DFT results

ScAl [Pm-3m], dissolved La, rich limits set by the pure elements or spontaneous vacancies, ignoring other compounds by PBEsol on r²SCAN geometries (remark: the same calculation in r2SCAN missed its lab check; may not be converged with the cell's size; this route is in doubt) → equilibrium activation energy of diffusion by Sc vacancies, from its most stable site (Sc-rich) 2.92 eV, equilibrium activation energy of diffusion by Al vacancies, from its most stable site (Sc-rich) 3.36 eV, equilibrium activation energy of diffusion by Sc vacancies, from its most stable site (Al-rich) 1.98 eV, equilibrium activation energy of diffusion by Al vacancies, from its most stable site (Al-rich) 6.16 eV